DFT results

Crystal	Space group	Method	Mean Ti Bader volume [Å^3]	Mean Ni Bader volume [Å^3]	Mean Sb Bader volume [Å^3]
Ti2Ni9Sb	P4/mmm, tetragonal	r2SCAN	8.9	12.0	16.1